Calculations on a pair made of Si replacing Hf and an O vacancy in ferroelectric orthorhombic hafnium(IV) oxide (charge -1, spin 1/2, on the O site with 3 Hf at a mean 2.10 Å, about C1 symmetry, nucleus: Hf with 7 O at 2.07 to 2.26 Å, 3.15 Å from the atom with the most spin) with DD-PBE0 on HSE06 geometries (remark: the electron may be partly the host's own; the isotropic part lacks core polarization) yield an isotropic component of the ¹⁷⁷Hf hyperfine tensor of -2.29 MHz and a ¹⁷⁷Hf dipolar HFC A$_{dip}$ (A∥ = A$_{iso}$ + 2A_dip) of 2.16 MHz.